Computed values

According to RPBE//rev-vdW-DF2, CoCl adsorbed on (110)-oriented, Al/Co-terminated CoAl after prior adsorption of 3.3 CH3CH(CH2)CH3 per nm² (0.91 nm² cell) (remark: the same calculation in rev-vdW-DF2 missed its lab check on clean surfaces) has a formation energy, ΔE_form, using solid Co, HCl gas and H2 gas as references of -0.70 eV.
At the HSE level, V_O in a-In-Ti-O (In:Ti = 5:1) (mean over 6 sites with 3 In around the O site, Fermi level at the conduction band minimum, against ½O2) (remark: a learned potential made the glass; not checked against measurements; single trapped electrons weren't searched, and may be lower in hybrids; some of its traps are shallow in r2SCAN, and may ionise in a larger cell) shows a formation energy at charge 0 of 2.93 eV.
According to optB88-vdW//rev-vdW-DF2, Ir(acac) adsorbed on Ir(100) (acac: acetylacetonate) (remark: the same calculation in rev-vdW-DF2 missed its lab check) has a formation energy taking Ir(s), CH4(g), H2O(g) and H2(g) as the reference states of 4.18 eV.
According to HSE06 (relaxed in HSE06), Cl interstitial in an amorphous Ga-Zn mixed oxide (Ga:Zn = 1:2 by moles of metal) (at a site where it rests at charge -1 as a chloride ion, with Cl bonded to Zn at 2.31 Å, Zn at 2.33 Å, Fermi level at the conduction band minimum, against ½Cl2) (remark: a learned potential made the glass; not checked against measurements; one site in one model; includes a lasting rearrangement of the glass) has a formation energy at charge -1 of -2.10 eV.
At the HSE level, an O vacancy near the interface of SiO2 on Si0.75Ge0.25(110) strained to Si (0.3 Å into the amorphous SiO2 from interface 1, at a site bonded to 2 Si, Fermi level at the VBM of Si0.75Ge0.25, against O2 molecules) (remark: one site in one model; includes a wider rearrangement of the stack; not checked against measurements) shows a formation energy of the defect with charge q = -1 of 7.04 eV and a formation energy of the defect with charge q = -2 of 8.01 eV.
At the HISS level, V_O defect in the interface region of HfO2 on Ge(001) (3.4 Å into the amorphous HfO2 from interface 1, the upper (001) face of Ge against HfO2, at a site bonded to 3 Hf, Fermi level at the VBM of Ge, against O2 molecules) (remark: one site in one model; a lower structure may be missing; not checked against measurements) shows a formation energy of the defect with charge q = +2 of 1.61 eV.
According to r²SCAN+rVV10//rev-vdW-DF2, SiFCH3 adsorbed on the Si-terminated HfSi(210) surface (b < c < a) (remark: the same calculation in rev-vdW-DF2 missed its lab check) has a reaction energy of formation from gaseous CH4, SiH4, HF and H2 of -1.67 eV.
At the optB88-vdW//rev-vdW-DF2 level, SiH3 adsorbed on Ni-terminated δ-Ni2Si(100) (axes b < a < c) precovered with 22.9 Ni per nm² (1.05 nm² cell) (remark: the same calculation in rev-vdW-DF2 missed its lab check on clean surfaces) shows a formation energy ΔEf with respect to gaseous SiH4 and H2 of -2.11 eV and a shift in adsorption energy vs. the clean surface (positive if weaker) of -0.47 eV.
According to r²SCAN+rVV10//rev-vdW-DF2, CH3CH(CH3)NC(CH2)NC(CH3)CH3 on η2-CuAl(001), Al/Cu termination, axes chosen so that b < c < a (remark: the same calculation in rev-vdW-DF2 missed its lab check) has a formation energy taking CH4(g), NH3(g) and H2(g) as reference states of 6.92 eV.
According to HSE, interstitial O near the interface of SiO2 with Al0.25Ga0.75N of either polarity (0.3 Å into the amorphous SiO2 from interface 2, the N face, (000-1), of Al0.25Ga0.75N against SiO2, bonded to 1 Ga + 1 O + 1 Si at charge +2, bonded to 1 Ga + 1 Si at charge -2, Fermi level at the VBM of Al0.25Ga0.75N, against O2 molecules) (remark: one site in one model; not converged with the cell's size; an unsure charge correction; its depth differs with its charge; not checked against measurements) has a formation energy of the defect with charge q = -2 of 4.67 eV.
According to HSE, interstitial H near the Ge(110)/GeO2 interface (1.8 Å into the amorphous GeO2 from interface 2, bonded to 1 O at charge +1, bonded to 1 O at charge -1, Fermi level at the VBM of Ge, against H2 molecules) (remark: one site in one model; the H stays a proton, with its electrons on the stack's own atoms; not checked against measurements) has a formation energy of the defect with charge q = 0 of 0.77 eV and a formation energy of the defect with charge q = -1 of 1.33 eV.
According to rev-vdW-DF2, adsorbed SiH3SiHSiH3 on the Si-terminated (111) surface of C54-phase TiSi2 at a C6H6 precoverage of 1.7 nm⁻² (1.82 nm² cell) (remark: this method missed its lab check on clean surfaces; an adsorbate has partly split) has a formation energy ΔEf with respect to gaseous SiH4 and H2 of -0.82 eV.
According to r²SCAN+rVV10//rev-vdW-DF2, Al(CH3)2 on the Al-terminated (110) surface of γ-TiAl bearing 8.8 Cl atoms per nm² (1.37 nm² cell) (remark: the same calculation in rev-vdW-DF2 missed its lab check on clean surfaces; the surface itself rearranges; the layer rearranges into a lower form than its reference; the search may have missed a lower arrangement of the layer; may include a further rebuilding of the surface; the layer is metastable; the slab's lower magnetic state isn't used) has a formation energy, ΔE_form, using solid Al, CH4 gas and H2 gas as references of 0.75 eV.
At the optB88-vdW//rev-vdW-DF2 level, CH3N(CH)CH3 adsorbed on Al/Cu-terminated θ-CuAl2(101) (remark: the same calculation in rev-vdW-DF2 missed its lab check) shows a formation energy taking CH4(g), NH3(g) and H2(g) as reference states of 2.90 eV.
According to rev-vdW-DF2, SiH2CH3* on Si-terminated IrSi(011) (b < a < c) at a preadsorbed Ir coverage of 19.1 nm⁻² (1.57 nm² cell) (remark: this method missed its lab check on clean surfaces; an adsorbed state may be short-lived) has a formation energy taking CH4(g), SiH4(g) and H2(g) as reference states of -1.28 eV and a shift in adsorption energy vs. the clean surface (positive if weaker) of 0.05 eV.
At the optB88-vdW//rev-vdW-DF2 level, CH3C(O)CC(CH3)O adsorbed on Mo(110) precovered with 11.4 O per nm² (1.75 nm² cell) (remark: the same calculation in rev-vdW-DF2 missed its lab check on clean surfaces; the layer has a lower arrangement that the search missed) shows a formation energy taking CH4(g), H2O(g) and H2(g) as reference states of 3.59 eV.
At the r²SCAN+rVV10//rev-vdW-DF2 level, HfCp2N adsorbed on Hf/N-terminated HfN(100) (remark: the same calculation in rev-vdW-DF2 missed its lab check; an adsorbate's ring lies on the surface, and has nearly left its metal) shows a formation energy taking Hf(s), CH4(g), NH3(g) and H2(g) as the reference states of 8.59 eV.
At the HSE level, indium substituting for hafnium near the interface of amorphous HfO2 on amorphous In2O3 (0.4 Å into the amorphous HfO2 from interface 1, at a site bonded to 6 O, Fermi level at the VBM of amorphous In2O3, against tetragonal In and hcp Hf) (remark: one site in one model; a hybrid's energy for a metal is a doubtful reference; not checked against measurements) shows a formation energy of the defect with charge q = +1 of 5.49 eV and a formation energy of the defect with charge q = 0 of 7.35 eV.
At the HSE level, interstitial O near the interface of amorphous HfO2 on amorphous InGaZnO4 (0.0 Å into the amorphous HfO2 from interface 1, bonded to 2 O at charge +2, bonded to 1 Ga + 1 Hf + 1 Zn at charge -2, Fermi level at the VBM of amorphous InGaZnO4, against O2 molecules) (remark: one site in one model; not checked against measurements) shows a formation energy of the defect with charge q = +1 of -0.62 eV.
At the HISS level, interstitial H near the interface of amorphous Y2O3 on amorphous SiO2 (3.9 Å into the amorphous SiO2 from interface 1, bonded to 1 O at charge +1, bonded to 1 Si at charge -1, Fermi level at the VBM of amorphous Y2O3, against H2 molecules) (remark: one site in one model; not checked against measurements) shows a formation energy of the defect with charge q = +1 of -1.99 eV and a formation energy of the defect with charge q = 0 of 2.27 eV.
According to rev-vdW-DF2, CH3CH2CH2 adsorbed on the Al-terminated NiAl(100) surface (remark: this method missed its lab check) has a formation energy ΔEf with respect to gaseous CH4 and H2 of 0.98 eV.
According to optB88-vdW//rev-vdW-DF2, cyclo[C(CH3)CH(SiI2)CHCHCH] adsorbed on Sc/Si-terminated ScSi(010) (axes c < a < b) (remark: the same calculation in rev-vdW-DF2 missed its lab check; some starts fell apart, so it may be short-lived) has a reaction energy of formation from gaseous CH4, SiH4, HI and H2 of 1.71 eV.
At the HISS level, interstitial H near the interface of Si3N4 on Si(111) (3.1 Å into the amorphous Si3N4 from interface 2, bonded to 2 Si at charge +1, bonded to 1 Si at charge -1, Fermi level at the VBM of Si, against H2 molecules) (remark: one site in one model; includes a wider rearrangement of the stack; not converged with the cell's size; not checked against measurements) shows a formation energy of the defect with charge q = +1 of -2.97 eV.
At the HSE level, zinc interstitial near the heterointerface of an amorphous Al2O3 film on amorphous InGa3Zn2O8 (4.8 Å into the amorphous Al2O3 from interface 2, bonded to 4 O at charge +2, Fermi level at the VBM of amorphous InGa3Zn2O8, against hcp Zn) (remark: one site in one model; a hybrid's energy for a metal is a doubtful reference; not checked against measurements) shows a formation energy of the defect with charge q = +2 of -5.98 eV.
At the rev-vdW-DF2 level, Al(N(CH3)2)(CH3) adsorbed on Al-terminated D023-ZrAl3(110) (remark: this method missed its lab check) shows a formation energy taking Al(s), CH4(g), NH3(g) and H2(g) as the reference states of 0.48 eV.
According to r²SCAN, N on O's site near the interface of amorphous HfO2 on amorphous SiO2 (1.3 Å into the amorphous HfO2 from interface 1, at a site bonded to 3 Hf, Fermi level at the VBM of amorphous HfO2, against N2 molecules and O2 molecules) (remark: one site in one model; includes a wider rearrangement of the stack; not converged with the cell's size; not checked against measurements) has a formation energy of the defect with charge q = +1 of 4.19 eV.
According to r²SCAN, N-on-O substitution close to the Al2O3/GaN(0001) heterointerface (4.6 Å into the amorphous Al2O3 from interface 2, the N face, (000-1), of GaN against Al2O3, at a site bonded to 3 Al, Fermi level at the VBM of GaN, against N2 molecules and O2 molecules) (remark: one site in one model; not checked against measurements) has a formation energy of the defect with charge q = +1 of 4.66 eV, a formation energy of the defect with charge q = 0 of 5.01 eV and a formation energy of the defect with charge q = -1 of 6.19 eV.
According to r²SCAN+rVV10//rev-vdW-DF2, RuCl adsorbed on Al/Ru-terminated RuAl(110) (remark: the same calculation in rev-vdW-DF2 missed its lab check; the slab's lower magnetic state isn't used) has a formation energy, ΔE_form, using solid Ru, HCl gas and H2 gas as references of -0.19 eV.
At the r²SCAN level, Al2O3/In0.5Ga0.5As(110) interface with a nearby oxygen vacancy (0.8 Å into the amorphous Al2O3 from interface 2, the lower (110) face of In0.5Ga0.5As against Al2O3, at a site bonded to 2 Al + 1 Ga, Fermi level at the VBM of In0.5Ga0.5As, against O2 molecules) (remark: one site in one model; not converged with the cell's size; not checked against measurements) shows a formation energy of the defect with charge q = -2 of 7.39 eV.
According to HISS, hydrogen interstitial near the heterointerface of an amorphous La2O3 film on amorphous HfO2 (5.3 Å into the amorphous La2O3 from interface 2, bonded to 1 La + 1 O at charge +1, bonded to 3 La at charge -1, Fermi level at the VBM of amorphous La2O3, against H2 molecules) (remark: one site in one model; not checked against measurements) has a formation energy of the defect with charge q = +1 of -3.69 eV.
At the optB88-vdW//rev-vdW-DF2 level, COOH adsorbed on CO-precovered Ru(10-15) with 8.9 CO per nm² (1.35 nm² cell) (remark: the same calculation in rev-vdW-DF2 missed its lab check on clean surfaces; the layer rearranges into a higher form than its reference, and a lower one may exist; the search may have missed a lower arrangement of the layer) shows a formation energy taking H2O(g), CH4(g) and H2(g) as reference states of 1.27 eV and a shift in adsorption energy vs. the clean surface (positive if weaker) of 0.57 eV.
At the HISS level, Ga-on-As substitution close to the HfO2/GaAs(110) heterointerface (5.2 Å into the GaAs from interface 1, the upper (110) face of GaAs against HfO2, at a site bonded to 4 Ga, Fermi level at the VBM of GaAs, against α-Ga and grey As) (remark: one site in one model; its depth differs with its charge; a hybrid's energy for a metal is a doubtful reference; not checked against measurements) shows a formation energy of the defect with charge q = +2 of 2.59 eV.